Computed values

According to r²SCAN, Cu2ZnSiSSe3 (space group Cm) has an energy of formation of -0.5 eV/atom.
At the r²SCAN+D3(BJ) level, InGaAlP$_3$ (space group Cmc2$_1$) shows an energy of formation of -0.5 eV/atom.
At the r²SCAN+SOC level, ordered TaW$_{0.8}$Mo$_{0.2}$ (space group P4/mmm) (remark: doubtful: it includes the strain energy of another functional's geometry) shows an energy of formation of -0.1 eV/atom.
According to GGA-PBEsol, Y$_3$ScC$_2$Se$_2$ (space group P3m1) has an energy of formation of -1.2 eV/atom.